Bis(1-dimethylamino-2-propoxo)nickel adsorbed on amorphous SiO2 with 4.1 OH per nm² (1.45 nm² cell) was studied in transition-state theory on optB88-vdW//r2SCAN+rVV10 (remark: not checked against measurements; one patch of a glass that a learned potential made; the slab has a lower form), where its Arrhenius activation energy of molecular desorption (250 °C) equals 2.16 eV, its log10 of the rate constant of molecular desorption in s⁻¹ (150 °C) equals -6.6, its log10 of the rate constant of molecular desorption in s⁻¹ (250 °C) equals -1.7, its log10 of the rate constant of molecular desorption in s⁻¹ (350 °C) equals 1.6 and its log10 of the rate constant of molecular desorption in s⁻¹ (450 °C) equals 4.0.

The reaction O-H* + Hf(NMe2)4 → O-Hf(NMe2)3* + HNMe2 (Hf(NMe2)4 = tetrakis(dimethylamido)hafnium) at a full inhibitor layer of butanoic acid (bound by nPrCOOH + OH* → C4H7O2* + H2O; 5.0 per nm²) on amorphous HfO2 with 6.7 OH per 100 Å² of surface (in-plane cell area 1.19 nm²) was studied in optB88-vdW//r2SCAN+rVV10 (remark: not checked against measurements; from a constrained structure, not a true saddle; one patch of a glass that a learned potential made), where its transition-state energy (relative to the separated reactants) equals 5.27 eV, its activation barrier (from the adsorbed state) equals 6.24 eV and its shift of the transition-state energy by the inhibitor (inhibited less uninhibited surface, each at its best site) equals 7.29 eV.

Within r2SCAN+rVV10, the reaction MoF6 → MoF5* + F* at a full inhibitor layer of butanethiol (bound by BuSH → C4H9S* + ½ H2; 6.1 per nm²), less one molecule per cell, on bare W(110) slab (in-plane cell area 1.48 nm²) (remark: not checked against measurements; the inhibitors move aside, over an unknown barrier; the reference layer relaxed to a lower form) is found to have a reaction energy (from the separated reactants to the adsorbed products) of -4.25 eV.

Within transition-state theory on optB88-vdW//r2SCAN+rVV10, the reaction Ru(tmm)(CO)3 → Ru(CO)3* + tmm* (Ru(tmm)(CO)3 = tricarbonyl(trimethylenemethane)ruthenium) at a full inhibitor layer of butanoic acid (bound by nPrCOOH → C4H7O2* + ½ H2; 6.1 per nm²), less one molecule per cell, on bare Cu(111) (1.48 nm² cell, gas at 10 Pa) (remark: not checked against measurements; an unconfirmed saddle; the inhibitors move aside, over an unknown barrier; with estimated vibrations) is found to have a Arrhenius activation energy of the reaction from the adsorbed state (250 °C) of 2.31 eV, a log10 of the rate constant of the reaction from the adsorbed state in s⁻¹ (250 °C) of -9.0, a log10 of the reverse rate constant in s⁻¹ (250 °C) of 6.2 and a log10 of the forward rate per site in s⁻¹, ignoring the reverse reaction (250 °C) of -18.2.